Calculated properties

Mg4GaSn, (101) film, about 11 Å thick ({111} on the underlying cubic axes), with Al for the outermost Mg / GGA-PBEsol / mean nearest-neighbour (NN) spacing 2.722 angstrom / thickness excluding van der Waals radii 8.765 angstrom / substituent–host NN distance in the slab 2.608 angstrom
Ca2AgZn4Ge3 [P-4m2] / BEEF-vdW / average DOS within approximately ±0.4 eV of the Fermi level 0.261 states/eV per atom
hexagonal YNb₂B₆ [P6/mmm, no. 191], (101̄0) facet, d_slab = 14.1 Å / PET-OMat-S (machine-learned potential) / specific surface energy 3.51 J/m2
MgSc4Cu5 [P4/mmm] / SCAN+rVV10 / average DOS within approximately ±0.4 eV of the Fermi level 0.629 states/eV per atom